## benzaldehyde adsorbed on dried amorphous SiO2, with strained, exposed Si and 1.4 free OH per nm², intact molecule, surface coverage 0.69 nm^-2
r2SCAN+rVV10 results
remark: one small patch, and a learned potential made the glass; the surface is metastable, as it has a lower form; at best metastable, as a reacted form is lower in r2SCAN+rVV10
shortest O(adsorbate)-Si(surface) bond length: 1.83 Å
largest change in C-O bond length on adsorption: 0.050 Å
largest C-C bond length change, adsorbed minus free molecule: -0.047 Å
largest change in C-H bond length on adsorption: -0.020 Å

## SiMe3(OH) adsorbed on bare NiSi(010), in the setting Pnma, whose b is the shortest axis, intact molecule, surface coverage 0.89 nm^-2
vdW-DF2 results
remark: the thin slab distorts; the surface is metastable, as it has a lower form
shortest O(adsorbate)-Si(surface) bond length: 1.92 Å